diamond cubic Si, Vac_Si-B_Si pair, charge 0, spin 1/2, about Cs symmetry, nucleus: Si with 3 Si at 2.34 Å, with the most spin by r²SCAN on HSE06 geometries → spin density integrated over the atom's Voronoi cell 0.521 electrons